First-principles data

Formula; Symmetry; Case; Theory; Remark; Result
Ca-substituted rocksalt MgO (8 Ca_Mg per 16-f.u. cell); -; single quasirandom supercell with P1 symmetry at zero stress, pseudocubic axes a, b, c from shortest to longest; LDA; the same calculation in r2SCAN+rVV10 missed its lab check; "frequency of the soft mode polarized along a 90 cm-1; soft-mode wavenumber along b 125 cm-1; polar soft-mode frequency ω_SM along c 90 cm-1; relative contribution of the soft mode to the lattice dielectric constant along a 0.35; soft-mode dielectric strength normalised to the sum over all polar phonons (E ∥ b) 0.31; relative contribution of the soft mode to the lattice dielectric constant along c 0.19"
decomposition of adsorbed Al(CH3)2 to adsorbed Al(CH3) and adsorbed CH3 on Al/Sc-terminated Al3Sc(111); -; -; RPBE//rev-vdW-DF2; this method puts whole depositions too far uphill; ΔE_rxn (species adsorbed separately) 0.09 eV
SiO2(101) surface (α-cristobalite) bearing 4.9 OH/nm² as single silanols; -; reaction O-H* + Mn(EtCp)2 → O-Mn(EtCp)* + EtCpH (first ligand exchange), 1.63 nm² supercell; RPBE//r2SCAN+rVV10; "not checked against measurements; the gas's spin state is unsure"; "adsorption energy of the reactant before it reacts (negative values mean binding) -0.52 eV; reaction energy from separated reactants to separated products -0.12 eV; overall reaction energy at the best site found, separated reactants to separated products -0.30 eV; E_rxn with the gaseous product still adsorbed, relative to the separated reactants 0.18 eV"
aluminum nitride; -; point defect Co_{Al}, ground-state structure at each charge state q; r²SCAN; not checked against measurements; "lowest principal value of the defect elastic dipole, q = +1, Fermi energy at the valence-band maximum (expansion positive) -1.6 eV; P_2 (principal elastic dipole components ordered P_1 ≤ P_2 ≤ P_3, positive = expansive), q = +1, E_F = E_VBM -1.6 eV; largest eigenvalue of the defect force-dipole tensor at charge +1, with the Fermi level at the valence band edge (positive when the defect expands the lattice) 7.4 eV"
rhodium silicide; No. 198; complex of one Si atom on an Rh site and one Rh vacancy; r2SCAN + transition-state theory with r2SCAN vibrations; "this method missed its lab check on diffusion in compounds; a lower path may exist"; log10(D_defect / cm² s⁻¹) at 300 °C -24.9
solid Ga2(C4H10N2O2)(iPr)4 (C4H10N2O2 has SMILES CN([O-])CCN(C)[O-]); -; molecular crystal, space group P-1, 2 formula units per primitive cell; r2SCAN+rVV10//rev-vdW-DF2; the same calculation in rev-vdW-DF2 missed its lab check on differences between like compounds; "electronic energy change on sublimation (no vibrational terms) 139.2 kJ mol⁻¹; enthalpy of sublimation at 298 K, estimated as the static sublimation energy minus 2RT 134.3 kJ mol⁻¹"
amorphous mixed oxide of indium, gallium and zinc in the atomic proportions 1:1:2; -; "Zn atom (neighbours O at 1.93, 1.93 and 2.06 Å; H at 1.71 Å; nearest metal Zn at 2.97 Å; 1.71 Å from the defect) at interstitial H (charge -1; as H on metal; nearest metals Zn at 1.7 Å, In at 1.9 Å, Zn at 3.2 Å, Ga at 3.3 Å and Ga at 3.3 Å)"; r²SCAN; "such values missed their lab check; a learned potential made the glass; usually not the lowest form at this charge; the sign means little, as η is near 1"; "⁶⁷Zn quadrupole coupling C_Q (eQV_zz/h) -20.5 MHz; η_Q 0.91"
transition state of the gas-phase reaction HfI4 + cyclo[NHSiH2NHSiH2] → Hf(cyclo[NSiH2NHSiH2])I3 + HI; -; "singlet path; second reactant: a molecular model of a silazane ring of two Si; surface modeled: silicon nitride"; ωB97X-D3(BJ); -; "magnitude of the imaginary wavenumber 272 cm-1; sum of Hirshfeld charges on the atoms of the first reactant 0.03 e"
[Ru(NH3)4(H2O)2]²⁺ + NH3 ⇌ [Ru(NH3)5(H2O)]²⁺ + H2O in water; -; -; r2SCAN-D4/SMD//B3LYP-D4 with 12 explicit outer waters; "the same calculation in ωB97M-V/SMD missed its lab check; the method's mean absolute error on like measurements is 1.9 log units"; log K for binding at 25 °C 5.3
substitutional Pd on the Ta site in amorphous Ta4N5; -; mean across local environments, one per site; r²SCAN; "not checked against measurements; a learned potential made the glass"; site-substitution energy against elemental bulk Pd and Ta 1.81 eV
CaNi12B6; No. 166; cell and coordinates from the r²SCAN meta-GGA; GGA-PBEsol; -; "(ρ₀λ)_a, constant mean free path 14.5 ×10⁻¹⁶ Ω m²; resistivity–mean free path product for transport along c, constant-λ approximation 13.7 ×10⁻¹⁶ Ω m²; ρλ (constant λ, from direction-averaged σ) 14.2 ×10⁻¹⁶ Ω m²"
nickel monoaluminide; No. 221; freestanding 1.21 nm (110) film, slab of 6 atomic layers, ordered F adlayer (8.6 atoms/nm²) on the top surface; r²SCAN; this method missed its lab check on elements' work functions; WF (avg. of top and bottom faces) 5.00 eV
Y-substituted GaN in the rocksalt structure (Y cation-site fraction 33.3%); -; cell and ions relaxed to zero stress, single Ga32Y16N48 SQS cell; r2SCAN+rVV10; -; "effective number of nearest neighbors of Ga 4.3; average length of bonds to Ga 2.048 Å; effective number of nearest neighbors of Y 5.4; average length of bonds to Y 2.348 Å; effective number of nearest neighbors of N 4.2; average length of bonds to N 2.117 Å"
an O vacancy in amorphous InGaZnO4 of low density (5.53 g/cm³); -; 168-atom sample no. 5; DD-PBE0 + transition-state theory with r2SCAN prefactors; "a learned potential made the glass; not checked against measurements; corrected for the glass's own relaxation"; "log D (base 10, D in cm²/s) for the +2 charge state at 100 °C -21.6; log D (base 10, D in cm²/s) for the +2 charge state at 200 °C -17.3; log D (base 10, D in cm²/s) for the +2 charge state at 300 °C -14.6; log D (base 10, D in cm²/s) for the +2 charge state at 400 °C -12.6"
platinum; No. 225; four-layer hexagonal inclusion on (111), both interfaces combined; r²SCAN; not checked against measurements; "fault energy per unit area 707 mJ/m²; unrelaxed fault energy 788 mJ/m²"
amorphous Si3N4 with 4.3 NH2 and 4.3 NH per nm²; -; "Mo(CO)6 adsorbed on a full inhibitor layer of acetylacetone (enol) (bound by Hacac + NH2* → C5H7O2* + NH3; 3.4 per nm²), 1.16 nm² cell, gas at 10 Pa"; transition-state theory on rev-vdW-DF2//r2SCAN+rVV10; "not checked against measurements; one patch of a glass that a learned potential made; the slab has a lower form; with estimated vibrations"; lg θ_eq for molecular adsorption at 250 °C, with no reactions considered -9.3
bare W(100) slab; -; one impact of a neutral 25 eV He atom, incident along the normal, on a line that passes 0.19 Å from W 1.5 Å below the top and 0.21 Å from W 4.7 Å below the top, slab at 0 K, depths below the host's highest atom, negative above it; r2SCAN molecular dynamics; one trajectory, not a mean; "depth of the incident particle at 11.1 fs 0.53 Å; depth of the incident particle at 13.7 fs 0.13 Å; depth of the incident particle at 17.8 fs -0.99 Å; depth of the incident particle at 19.8 fs -1.56 Å; depth of the incident particle at 21.8 fs -2.13 Å; depth of the incident particle at 25.6 fs -3.26 Å"
inward diffusion of H at the Si-terminated NiSi2(111) surface; -; 2.0 H atoms/nm², from its most stable site on the surface to that up to 2.58 Å deep, no tunneling; BEEF-vdW + harmonic transition-state theory on rescaled rev-vdW-DF2 geometries and vibrations; not checked against measurements; "log10 k (k in s⁻¹) at 200 °C -5.4; log10 k (k in s⁻¹) at 300 °C -2.2; log10 k (k in s⁻¹) at 400 °C 0.1"
Si-doped InGaZnO4 (R3m, 6.25% of Zn sites, 7.7×10²⁰ cm⁻³); -; non-SOC calculation, crystal with distinct Ga and Zn layers, ordered array of charge-neutral dopants, local symmetry C_s, undoped lattice constants from r2SCAN; r²SCAN; not checked against measurements; rms electron–impurity matrix element times supercell volume at momentum transfer 0.60 Å⁻¹, 1.09 eV from the band edge 5 eV Å³
gas-phase reaction SnCl3(hfac) → SnCl3 + hfac; -; hfac: hexafluoroacetylacetonato; a collision-limit estimate on ωB97M-V//PBE0-D3(BJ); not checked against measurements; "log10(k∞,max/s⁻¹) at 200 °C -11.7; log10(k∞,max/s⁻¹) at 300 °C -6.0; log10(k∞,max/s⁻¹) at 400 °C -2.0"
OH-terminated m-HfO2(-111) (terminal OH: 2.3 nm⁻², bridging OH: 2.3 nm⁻²); -; "surface O atom (bonded to H and Hf, and to Hf of the adsorbate; 0.1 Å above the adsorbate-free surface's top heavy atom) beside the adsorbed product of the step O-HfCl3* + H2O → O-HfCl2(OH)* + HCl (earlier: HfCl4 binds at O-H and loses Cl as HCl), adsorbed at a surface density of 0.76 × 10¹⁴ per cm²"; r2SCAN ΔSCF on r2SCAN+rVV10 geometries; "its lab check passed, but had no case like this; the product may have lower forms"; "BE(O 1s) relative to E_vac of the surface prior to adsorption (single-line experimental calibration) 537.22 eV; O 1s core-level shift with respect to the substrate line 2.01 eV; O 1s core-level shift excluding final-state screening, relative to the same line of the substrate 0.95 eV; relaxation contribution to the O 1s chemical shift with respect to the substrate peak 1.06 eV"
Si(100)-(2×1):Cl with one Cl per dimer atom; -; tricarbonyl(2,3-dimethylbutadiene)ruthenium adsorbed, surface cell area 1.18 nm²; transition-state theory on HSE06-D3(BJ)//r2SCAN+rVV10; not checked against measurements; log10 of the rate constant for non-dissociative desorption in s⁻¹ at 150 °C 12.4
transfer of CH3N(CH3)CH2CHN(CH3)CH3 from adsorbed Co(CH3N(CH3)CH2CHN(CH3)CH3) onto the Si-terminated CoSi2(111) surface leaving Co as an adatom; -; -; harmonic transition-state theory on optB88-vdW//rev-vdW-DF2; the same calculation in rev-vdW-DF2 missed its lab check on barriers; "log10 of the forward rate constant in s⁻¹ at 200 °C 5.1; log10 of the forward rate constant in s⁻¹ at 300 °C 6.6; log10 of the forward rate constant in s⁻¹ at 400 °C 7.7; log10 of the backward rate constant in site⁻¹ s⁻¹ at 300 °C and unit coverages 10.2"
first intermediate in the aqueous cleavage of the Si-O bond of Si(OH)F2-OSi(OH)3 (a cluster model of SiO2) by F⁻; -; "3 further explicit waters, etchant at 1 mol/L, associative path; at this point: adduct"; B3LYP-D4/C-PCM; -; r(Si–O_leaving) 1.640 Å